## GaInAg2Se2S2 in C2, no. 5
r²SCAN+rVV10 results
theoretical band gap: 0.92 eV

## chalcopyrite AgAlS2 in I-42d
r²SCAN+rVV10 results
formation energy: -0.91 eV/atom

## CaNiSn2 in Cmcm
DFT-r2SCAN results
volume: 22.9 Å³/atom

## CdLi2Te2 in R3m, no. 160
r²SCAN+rVV10 results
volume: 27.7 Å³/atom

## TiBaO3 in P-1, no. 2
DFT-HSE06 results
theoretical least direct gap: 5.87 eV
theoretical band gap with spin-orbit coupling: 5.84 eV
density: 4.35 g/cm³
energy above competing phases: 27 meV/atom
measured: TiBaO3 (P4mm): band gap 3.3 eV (n-type); TiBaO3 (tetragonal, P4mm): smallest direct gap 3.05 eV (single crystal, 298 K, from k^2 extrapolation, optical absorption edge), density 6.02 g/cm³ (calculated from crystal structure)

## BAs in R-3m
r²SCAN+rVV10 results
density: 5.17 g/cm³
energy above competing phases: 67 meV/atom
cohesive energy: 4.74 eV/atom
measured: BAs (zincblende, F-43m): density 5.22 g/cm³ (300 K)

## Pt2YCa in P4/mmm, no. 123
DFT-r2SCAN results
density: 10.19 g/cm³
energy above competing phases: 27 meV/atom
cohesive energy: 5.54 eV/atom
states at Fermi level: 0.40 per eV per atom

## V2PaSi2C in I4/mmm, no. 139
DFT-r2SCAN results
volume: 15.2 Å³/atom

## Al3Ho(02-27) in R-3m, no. 166
DFT-r2SCAN results
work function: 4.08 eV

## ZnNiCe(11-21) in P-62m, no. 189
DFT-r2SCAN results
surface energy: 1.14 J/m2

## TlRh in P6/mmm, no. 191
r²SCAN+rVV10 results
largest atomic moment: 0.33 μB
magnetisation: 0.00 T
size of the spin polarisation at Fermi level: 0.00 %
lead of parallel spins over the best other order: -7 meV per magnetic atom

## In4Li3N4 in R3m, no. 160
DFT-r2SCAN results
density: 5.90 g/cm³
energy above competing phases: 37 meV/atom
cohesive energy: 3.32 eV/atom